First-principles data

DFT (r2SCAN) gives Ga3Re (P4_2/mnm, No. 136) a formation energy from the elements of -0.10 eV per atom.